DFT results

CH3NCH2 adsorbed on Mo(321); optB88-vdW//rev-vdW-DF2 (remark: the same calculation in rev-vdW-DF2 missed its lab check on binding energies); free energy of adsorption with harmonic vibrational contributions at 200 °C and 10 Pa -1.28 eV; free energy of adsorption with harmonic vibrational contributions at 300 °C and 10 Pa -1.01 eV; free energy of adsorption with harmonic vibrational contributions at 400 °C and 10 Pa -0.75 eV